DFT results

## rhombohedral GeTe, substitutional K on the Ge site
r²SCAN+rVV10 results
nearest-neighbor K-Te distance (charge state -1): 3.18 angstrom
off-centre displacement of the K atom at charge -1: 0.24 angstrom